DFT results

CuAgSrSi2 (space group F222) by HSE06 => volume per atom 19.0 Å^3/atom
H2SeCl (space group P1), pressure: 8 GPa by LDA => volume per atom 12.7 Å^3/atom